First-principles data

* AlCl3 adsorbed on (110)-oriented, Al/Ni-terminated NiAl after prior adsorption of 8.5 CO per nm², 0.94 nm² cell: optB88-vdW//rev-vdW-DF2 (remark: the same calculation in rev-vdW-DF2 missed its lab check on clean surfaces; it binds differently on the clean surface) change in adsorption energy from the clean surface (positive if weaker) 0.91 eV
* adsorbed CH3 on Me-amd-precovered (3.2 nm⁻²) Co/Si-terminated CoSi(100), 1.56 nm² cell, Me-amd: N,N'-dimethylacetamidinate: r²SCAN+rVV10//rev-vdW-DF2 (remark: the same calculation in rev-vdW-DF2 missed its lab check on clean surfaces; the layer has a lower arrangement that the search missed; the slab's lower magnetic state isn't used; the clean surface's cell may differ in width) change in adsorption energy from the clean surface (positive if weaker) 0.20 eV
* Rh(CH2CHCH2)3 adsorbed on Rh(111) precovered with 3.8 N per nm², 1.57 nm² cell: r²SCAN+rVV10//rev-vdW-DF2 (remark: the same calculation in rev-vdW-DF2 missed its lab check on clean surfaces; it may split as it lands; the slab's lower magnetic state isn't used; it binds differently on the clean surface) change in adsorption energy from the clean surface (positive if weaker) 0.42 eV
* CHOH on Ir(211) with 1.6 hfac nm⁻² preadsorbed, 1.82 nm² cell, hfac: hexafluoroacetylacetonate: r²SCAN+rVV10//rev-vdW-DF2 (remark: the same calculation in rev-vdW-DF2 missed its lab check on clean surfaces; the clean surface's cell may differ in width) change in adsorption energy from the clean surface (positive if weaker) -0.06 eV
* Al(C2H5)3 adsorbed on (111)-oriented, Al/Sc-terminated Al3Sc after prior adsorption of 6.9 Br atoms per nm², 1.16 nm² cell: RPBE//rev-vdW-DF2 (remark: the same calculation in rev-vdW-DF2 missed its lab check on clean surfaces; it binds differently on the clean surface) change in adsorption energy from the clean surface (positive if weaker) 0.41 eV
* RuCl2(CO)3 adsorbed on Ru(0001) already carrying 7.9 NH adsorbates per square nanometre, 1.02 nm² cell: optB88-vdW//rev-vdW-DF2 (remark: the same calculation in rev-vdW-DF2 missed its lab check on clean surfaces; the layer rearranges into a higher form than its reference, and a lower one may exist; an adsorbed state may be short-lived; it may split as it lands) change in adsorption energy from the clean surface (positive if weaker) 1.41 eV
* Ru(cyclo[CCHCHCHCHCH]) adsorbed on Ru/Si-terminated CsCl-type RuSi(110) precovered with 14.4 Si per nm², 0.97 nm² cell: r²SCAN+rVV10//rev-vdW-DF2 (remark: the same calculation in rev-vdW-DF2 missed its lab check on clean surfaces; the surface itself rearranges; it binds differently on the clean surface) change in adsorption energy from the clean surface (positive if weaker) -1.54 eV
* SiHCl2 adsorbed on Si-terminated tetragonal MoSi2(112) precovered with 8.1 Cl per nm², 1.24 nm² cell: optB88-vdW//rev-vdW-DF2 (remark: the same calculation in rev-vdW-DF2 missed its lab check on clean surfaces; the surface itself rearranges; the layer rearranges into a lower form than its reference; an adsorbed state may be short-lived; the layer has a lower arrangement that the search missed; may include a further rebuilding of the surface) change in adsorption energy from the clean surface (positive if weaker) 1.65 eV
* TiCpCl3 adsorbed on Al-terminated Al3Ti(110) precovered with 8.6 Cl per nm², 1.4 nm² cell: RPBE//rev-vdW-DF2 (remark: the same calculation in rev-vdW-DF2 missed its lab check on clean surfaces; the surface itself rearranges; an adsorbed state may be short-lived; may include a further rebuilding of the surface; the layer is metastable; it binds differently on the clean surface) change in adsorption energy from the clean surface (positive if weaker) 0.79 eV
* CH3OH adsorbed on Mo(321) already carrying 3.0 (CH3)3CN adsorbates per square nanometre, 1.67 nm² cell: rev-vdW-DF2 (remark: this method missed its lab check on clean surfaces; the layer has a lower arrangement that the search missed; the search may have missed a lower arrangement of the layer; the clean surface's cell may differ in width) change in adsorption energy from the clean surface (positive if weaker) 0.16 eV
* Si2H6 adsorbed on (111)-oriented, Ni/Si-terminated NiSi after prior adsorption of 2.6 PF3 per nm², 1.16 nm² cell: optB88-vdW//rev-vdW-DF2 (remark: the same calculation in rev-vdW-DF2 missed its lab check on clean surfaces; an adsorbed state may be short-lived; it binds differently on the clean surface) change in adsorption energy from the clean surface (positive if weaker) -0.20 eV
* Si2Cl6 on the Si-terminated (110) surface of Mo3Si precovered with 5.2 I/nm², 1.35 nm² cell: rev-vdW-DF2 (remark: this method missed its lab check on clean surfaces; it binds differently on the clean surface) change in adsorption energy from the clean surface (positive if weaker) 0.05 eV
* Si2H6 on the Si-terminated (10-12) surface of TaSi2 precovered with 7.9 Br/nm², 1.53 nm² cell: r²SCAN+rVV10//rev-vdW-DF2 (remark: the same calculation in rev-vdW-DF2 missed its lab check on clean surfaces; the surface itself rearranges; it may split as it lands; an adsorbate has partly split; the layer has a lower arrangement that the search missed; may include a further rebuilding of the surface; it binds differently on the clean surface) change in adsorption energy from the clean surface (positive if weaker) 1.29 eV
* SiH3Cl on Si-terminated CoSi2(111) with 0.7 iPr-DAD nm⁻² preadsorbed, 1.49 nm² cell, iPr-dad: 1,4-diisopropyl-1,4-diazabutadiene: optB88-vdW//rev-vdW-DF2 (remark: the same calculation in rev-vdW-DF2 missed its lab check on clean surfaces; the clean surface's cell may differ in width) change in adsorption energy from the clean surface (positive if weaker) -0.13 eV
* Ni(CH2CHCH2)2 adsorbed on Ni-terminated δ-Ni2Si(100) (axes b < a < c) precovered with 5.7 Cl per nm², 1.05 nm² cell: r²SCAN+rVV10//rev-vdW-DF2 (remark: the same calculation in rev-vdW-DF2 missed its lab check on clean surfaces; it binds differently on the clean surface) change in adsorption energy from the clean surface (positive if weaker) 1.35 eV
* HI adsorbed on Al-terminated θ-CuAl2(001) precovered with 6.8 I per nm², 1.46 nm² cell: RPBE//rev-vdW-DF2 (remark: the same calculation in rev-vdW-DF2 missed its lab check on clean surfaces; an adsorbed state may be short-lived) change in adsorption energy from the clean surface (positive if weaker) 0.09 eV